Compound  Space group  System  Method  Result
Ti2MnCo3Sb3  Imm2, No. 44  j: 1.1, double counting: fixed, bands: r2scan, kelvin: 600  r2SCAN+DMFT at 600 K with J = 1.1 eV and a fixed double counting  resistivity change with the assumed scattering rate scaled by 0.1 12 %; DMFT-calculated S²/ρ in the PM phase at 600 K 3.3 μW/(cm K²); paramagnetic DMFT electronic thermal conductivity at 600 K 2.0 W/m·K
La4Rh6O19  I23, No. 197  double counting: following, bands: r2scan, kelvin: 600  r2SCAN+DMFT at 600 K  resistivity change with the assumed scattering rate scaled by 0.1 38 %; paramagnetic DMFT electronic thermal conductivity at 600 K 2.2 W/m·K
SrLaNiO4  I4mm, No. 107  u: 10.0, j: 1.09, double counting: following, bands: r2scan, kelvin: 600  r2SCAN+DMFT at 600 K with U = 10 eV and J = 1.09 eV  resistivity change with the assumed scattering rate scaled by 0.1 24 %; paramagnetic DMFT electronic thermal conductivity at 600 K 3.9 W/m·K
KMn3  P63/mmc, No. 194  u: 5.9, double counting: fixed, bands: r2scan, kelvin: 600  r2SCAN+DMFT at 600 K with U = 5.9 eV and a fixed double counting  resistivity change with the assumed scattering rate scaled by 0.1 4 %; DMFT-calculated S²/ρ in the PM phase at 600 K 0.0 μW/(cm K²); paramagnetic DMFT electronic thermal conductivity at 600 K 5.3 W/m·K
TaMnCo6  Fm-3m  double counting: fixed, bands: r2scan, kelvin: 600  r2SCAN+DMFT at 600 K with a fixed double counting  resistivity change with the assumed scattering rate scaled by 0.1 44 %; DMFT-calculated S²/ρ in the PM phase at 600 K 4.0 μW/(cm K²); paramagnetic DMFT electronic thermal conductivity at 600 K 26.6 W/m·K
FeIn  P4/mmm, No. 123  double counting: fixed, bands: r2scan, kelvin: 600  r2SCAN+DMFT at 600 K with a fixed double counting  resistivity change with the assumed scattering rate scaled by 0.1 3 %; DMFT-calculated S²/ρ in the PM phase at 600 K 0.3 μW/(cm K²); paramagnetic DMFT electronic thermal conductivity at 600 K 7.4 W/m·K
TbFe6Ge4  R-3m  double counting: fixed, bands: r2scan, kelvin: 600  r2SCAN+DMFT at 600 K with a fixed double counting  resistivity change with the assumed scattering rate scaled by 0.1 4 %; paramagnetic DMFT electronic thermal conductivity at 600 K 8.5 W/m·K
Mn16Ge3SbTe8  C2/m, No. 12  double counting: fixed, bands: r2scan, kelvin: 600  r2SCAN+DMFT at 600 K with a fixed double counting  resistivity change with the assumed scattering rate scaled by 0.1 3 %; DMFT-calculated S²/ρ in the PM phase at 600 K 0.2 μW/(cm K²); paramagnetic DMFT electronic thermal conductivity at 600 K 1.5 W/m·K
Co3NiB2  Pma2, No. 28  double counting: fixed, bands: r2scan, kelvin: 600  r2SCAN+DMFT at 600 K with a fixed double counting  resistivity change with the assumed scattering rate scaled by 0.1 45 %; paramagnetic DMFT electronic thermal conductivity at 600 K 23.4 W/m·K
FeSn  P4/mmm  double counting: fixed, bands: r2scan, kelvin: 600  r2SCAN+DMFT at 600 K with a fixed double counting  resistivity change with the assumed scattering rate scaled by 0.1 56 %
Ti4V4Fe14NiBeSi8  F-43m, No. 216  double counting: fixed, bands: r2scan, kelvin: 600  r2SCAN+DMFT at 600 K with a fixed double counting  resistivity change with the assumed scattering rate scaled by 0.1 60 %
TiTa4Fe6Sb5  I-4, No. 82  double counting: fixed, bands: r2scan, kelvin: 600  r2SCAN+DMFT at 600 K with a fixed double counting  resistivity change with the assumed scattering rate scaled by 0.1 9 %; paramagnetic DMFT electronic thermal conductivity at 600 K 0.2 W/m·K
MnCd2  Immm, No. 71  double counting: fixed, bands: r2scan, kelvin: 600  r2SCAN+DMFT at 600 K with a fixed double counting  resistivity change with the assumed scattering rate scaled by 0.1 12 %; DMFT-calculated S²/ρ in the PM phase at 600 K 5.6 μW/(cm K²); paramagnetic DMFT electronic thermal conductivity at 600 K 14.2 W/m·K
LiNi7O8  Fm-3m, No. 225  double counting: fixed, bands: r2scan, kelvin: 600  r2SCAN+DMFT at 600 K with a fixed double counting  resistivity change with the assumed scattering rate scaled by 0.1 20 %; paramagnetic DMFT electronic thermal conductivity at 600 K 1.7 W/m·K
full-Heusler Co2MnAl  -  double counting: fixed, bands: r2scan, kelvin: 600  r2SCAN+DMFT at 600 K with a fixed double counting  resistivity change with the assumed scattering rate scaled by 0.1 12 %; DMFT-calculated S²/ρ in the PM phase at 600 K 0.3 μW/(cm K²); paramagnetic DMFT electronic thermal conductivity at 600 K 7.6 W/m·K
SRO  Pnma, No. 62  double counting: fixed, bands: r2scan, kelvin: 600  r2SCAN+DMFT at 600 K with a fixed double counting  resistivity change with the assumed scattering rate scaled by 0.1 25 %; paramagnetic DMFT electronic thermal conductivity at 600 K 5.9 W/m·K
YCo2Ge  Pnma, No. 62  double counting: fixed, bands: r2scan, kelvin: 600  r2SCAN+DMFT at 600 K with a fixed double counting  resistivity change with the assumed scattering rate scaled by 0.1 51 %
Th11Fe12C18  I-43m  double counting: fixed, bands: r2scan, kelvin: 600  r2SCAN+DMFT at 600 K with a fixed double counting  resistivity change with the assumed scattering rate scaled by 0.1 43 %; DMFT-calculated S²/ρ in the PM phase at 600 K 0.1 μW/(cm K²); paramagnetic DMFT electronic thermal conductivity at 600 K 9.0 W/m·K
Ta5Fe6GeSb4  P1, No. 1  -  r2SCAN+DMFT at 600 K with a fixed double counting  resistivity change with the assumed scattering rate scaled by 0.1 0.00 %; paramagnetic DMFT electronic thermal conductivity at 600 K 0.1 W/m·K
Fe3CoAs4  Pm, No. 6  double counting: fixed, bands: r2scan, kelvin: 600  r2SCAN+DMFT at 600 K with a fixed double counting  resistivity change with the assumed scattering rate scaled by 0.1 66 %
TiRu2O6  P21212, No. 18  double counting: following, bands: r2scan, kelvin: 600  r2SCAN+DMFT at 600 K  resistivity change with the assumed scattering rate scaled by 0.1 52 %
LaCoN  P42/mmc  double counting: following, bands: r2scan, kelvin: 600  r2SCAN+DMFT at 600 K  resistivity change with the assumed scattering rate scaled by 0.1 64 %
MnNi2Al3  P4/mmm  -  r2SCAN+DMFT at 600 K with a fixed double counting  resistivity change with the assumed scattering rate scaled by 0.1 33 %; DMFT-calculated S²/ρ in the PM phase at 600 K 0.3 μW/(cm K²); paramagnetic DMFT electronic thermal conductivity at 600 K 17.5 W/m·K
CrMnSi4  C222, No. 21  double counting: fixed, bands: r2scan, kelvin: 600  r2SCAN+DMFT at 600 K with a fixed double counting  resistivity change with the assumed scattering rate scaled by 0.1 37 %; paramagnetic DMFT electronic thermal conductivity at 600 K 3.2 W/m·K